Computed values

rev-vdW-DF2 predicts that SbB7N8 (space group Amm2) has a density of 3.181 g/cm³, a mean distance to the nearest neighbour of 1.488 Å, a lattice constant a of 2.583 Å, a lattice constant b of 13.11 Å, a lattice constant c of 9.543 Å and a mean distance from the Sb site to its 3 nearest neighbours of 2.005 Å.